First-principles data

near-interface oxygen vacancy in the Al2O3/In-terminated InP(001) stack, 5.8 Å into the amorphous Al2O3 from interface 1, the upper cation-terminated (001) face of InP against Al2O3, at a site bonded to 3 Al / TASK (remark: one site in one model; a metastable level in HSE06; the same calculation in HSE06 missed its lab check) / trap energy ET − EV for the +1/0 transition, with respect to the InP valence band 1.68 eV